the gas-phase reaction Zr(NMe2)3(NEtMe) → Zr(NMe2)2(NEtMe) + NMe2 by a collision-limit estimate on r2SCAN-D4//PBE0-D3(BJ) (remark: not checked against measurements) -> log10 of an upper bound on the high-pressure rate constant in s⁻¹ at 200 °C -17.7, log10 of an upper bound on the high-pressure rate constant in s⁻¹ at 300 °C -11.1, log10 of an upper bound on the high-pressure rate constant in s⁻¹ at 400 °C -6.5